HSE06 on r²SCAN geometries predicts that an O atom (bonded to 2 In and 1 Ga; 2.52 Å from the defect) at an O vacancy (charge 0; the missing O was bonded to 1 In and 2 Zn; nearest metals In at 1.7 Å, Zn at 1.7 Å, Zn at 2.9 Å, Ga at 3.1 Å and Ga at 3.3 Å) in a-InGaZnO4 (low density, 5.24 g/cc) (remark: such values missed their lab check; a learned potential made the glass) has a ¹⁷O quadrupole coupling constant (C_Q) of 4.81 MHz.